Calculations on Cd2MgZnS4 (P222_1) with PBE+D3 yield an electron effective mass of 0.18 m₀.

With r2SCAN, we obtain for GaIn3N4 (P-43m) (remark: doubtful: the gap is so narrow that the bands may be inverted) an electron effective mass of 0.03 m₀.

Calculations on Ga3Al3P2As4 (P3m1) (shear strain of +3.38% between the [1-100] and [0001] directions) with GLLB-SC (remark: doubtful) yield an electron effective mass of 0.31 m₀.

With PBE, we obtain for Li2TaNbO6 (C2/c) (remark: doubtful) an electron effective mass of 3.01 m₀.

Calculations on Mg5ZnS6 (C2/m) (uniaxial strain ∥ [100]: +2%) with WC yield an electron effective mass of 0.36 m₀.

In experiments on unstrained WO3 (P21/c), the electron mass is 0.9 m_e (298 K, approximate value). With BLYP, we obtain for tungsten trioxide (P1) ((001) plane strained biaxially by -2.25%, remaining dimensions unchanged) (remark: doubtful) an electron effective mass of 3.93 m₀.

With PBEsol, we obtain for InGa2N3 (P3m1) ((0001) plane strained biaxially by +3%, remaining dimensions unchanged) (remark: doubtful: the gap is so narrow that the bands may be inverted) an electron effective mass of 0.06 m₀.

Calculations on PbCdS2O6 (Pm) (+0.75% (001) biaxial strain) with revPBE yield an electron effective mass of 1.05 m₀.

Calculations on YScAl2O6 (P-3m1) with revTPSS yield an electron effective mass of 0.40 m₀.

With PBE+D3(BJ), we obtain for BeZnS2 (P3m1) an electron effective mass of 0.64 m₀.

With LDA, we obtain for Hf3ZrO8 (P-42m) (+1% (001) biaxial strain) an electron effective mass of 0.81 m₀.

Calculations on HfPtS4 (P2/m) (-0.75% (100) biaxial strain) with PBE+D3(BJ) yield an electron effective mass of 0.42 m₀.